Calculated properties

slab of GaN with SiO2-covered polar faces, Si atom (bonded to 3 O at 1.62 to 1.65 Å and 1 Si at 2.36 Å; 1.2 Å from the defect's centre; 5.0 Å into the amorphous SiO2 from the interface at the N face (000-1) of GaN) at an O vacancy (charge 0; 4.1 Å into the amorphous SiO2 from the interface at the N face (000-1) of GaN) in a stack
functional: r2SCAN ΔSCF on HSE06 geometries
remark: atoms' shifts narrowly missed their lab check; one small model of the interface; the frozen core made Si's shifts 12% too large in test molecules
Si 2p binding energy shift relative to the average inside the defect-free amorphous SiO2: -0.94 eV

SiO2 on the Si3N4 substrate, Si atom (bonded to 3 N at 1.75 to 1.79 Å and 1 Si at 2.43 Å; 1.5 Å from the defect's centre; 0.5 Å into the amorphous Si3N4 from the interface) at an O vacancy (charge 0; 0.3 Å into the amorphous Si3N4 from the interface) in a stack
functional: r2SCAN ΔSCF on HSE06 geometries
remark: atoms' shifts narrowly missed their lab check; one small model of the interface; the frozen core made Si's shifts 12% too large in test molecules
ΔEB(Si 2p) relative to the same atom in the defect-free system: -0.63 eV

nitrided SiO2/4H-SiC(11-20), Si atom (bonded to 1 H at 1.79 Å and 3 C at 1.83 to 1.86 Å; bonded to the added H; 3.9 Å into the 4H-SiC from the interface) at interstitial H (charge +1; 3.3 Å into the 4H-SiC from the interface) in a stack
functional: r2SCAN ΔSCF on HSE06 geometries
remark: atoms' shifts narrowly missed their lab check; one small model of the interface; the frozen core made Si's shifts 12% too large in test molecules
ΔEB(Si 2p) relative to the mean EB inside the 4H-SiC without the defect: 1.14 eV

4H-carborundum, substitutional Cu impurity at the Si site, 4H polytype, charge -3, on the Si site with 4 C at 1.89 to 1.90 Å, atom: Si with 4 C at 1.80 to 1.91 Å, 3.0 Å from the defect
functional: HSE06 ΔSCF on r2SCAN geometries
remark: such values missed their lab check; the frozen core may make Si's shifts 10 to 20% too large
silicon 2p core-electron binding energy minus its value at the same site in the defect-free lattice: -1.47 eV
Si 2p core-level shift with respect to the site-averaged pristine bulk value: -1.45 eV

model 3 of the SiO2/Si(001) interface, Si atom (bonded to 2 O at 1.65 Å, 1 B at 1.98 Å and 1 Si at 2.41 Å; bonded to the added B; 0.5 Å into the amorphous SiO2 from the interface) at a Si dangling bond (backed by three Si, a centre of the Pb family) with B in place of the Si (charge 0; 1.2 Å into the Si from the interface) in a stack
functional: r2SCAN ΔSCF on HSE06 geometries
remark: atoms' shifts narrowly missed their lab check; one small model of the interface; the frozen core made Si's shifts 12% too large in test molecules
ΔEB(Si 2p) relative to the same atom in the defect-free system: -0.08 eV

amorphous SiO2 with an orthorhombic Hf0.5Zr0.5O2(100) overlayer, Si atom (bonded to 4 O at 1.53 to 1.78 Å; 2.6 Å from the defect's centre; 3.3 Å into the amorphous SiO2 from the interface) at an O vacancy (charge +2; 3.0 Å into the amorphous SiO2 from the interface) in a stack
functional: PBEsol ΔSCF on HSE06 geometries
remark: atoms' shifts narrowly missed their lab check; one small model of the interface; the alloy is an ordered stand-in; the frozen core made Si's shifts 12% too large in test molecules
Si 2p binding energy shift relative to the average inside the defect-free amorphous SiO2: 1.72 eV
Si 2p ΔBE (initial-state part, ref. mean BE inside a-SiO2 without the defect): 1.89 eV
final-state contribution to the Si 2p core-level shift relative to the mean line inside defect-free amorphous SiO2: -0.17 eV

m-HfO2(001) on a-SiO2, Si atom (bonded to 3 O at 1.61 to 1.65 Å and 1 Si at 2.37 Å; 1.4 Å from the defect's centre; 4.2 Å into the amorphous SiO2 from the interface) at an O vacancy (charge 0; 4.6 Å into the amorphous SiO2 from the interface) in a stack
functional: r2SCAN ΔSCF on HSE06 geometries
remark: atoms' shifts narrowly missed their lab check; one small model of the interface; the frozen core made Si's shifts 12% too large in test molecules
ΔEB(Si 2p) relative to the same atom in the defect-free system: -0.75 eV

Si4O5N2 on (001) silicon, Si atom (bonded to 4 O at 1.62 to 1.63 Å; 1.8 Å from the defect's centre; 4.2 Å into the amorphous Si4O5N2 from the interface) at an N vacancy (charge 0; spin moment 1 μB; 3.0 Å into the amorphous Si4O5N2 from the interface) in a stack
functional: r2SCAN ΔSCF on HSE06 geometries
remark: atoms' shifts narrowly missed their lab check; one small model of the interface; the mean of any spin-split line; atoms move off their sites; the frozen core made Si's shifts 12% too large in test molecules; includes this model's interface dipole
ΔEB(Si 2p) referenced to the mean EB inside the Si without the defect: 3.67 eV